Simulation summary

Q: What does MACE-MPA-0 (machine-learned potential) give for CaCo2Sn7 (I4/mmm)?
A: The C44 is 17.78 GPa, the polycrystalline Poisson's ratio ν (Hill average) is 0.330, the polycrystalline longitudinal sound velocity is 3.707 km s⁻¹, the polycrystalline transverse sound velocity is 1.869 km s⁻¹ and the Debye temperature derived from elastic moduli is 220.9 K.

Task: estimate the PET-OMat-S (machine-learned potential) result for Mn2Ir4TlAl (P4/mmm) (remark: not the ground state).
Answer: C44 82.82 GPa, polycrystalline Poisson's ratio ν (Hill average) 0.325, polycrystalline longitudinal sound velocity 4.297 km s⁻¹, polycrystalline transverse sound velocity 2.190 km s⁻¹ and Debye temperature derived from elastic moduli 296.8 K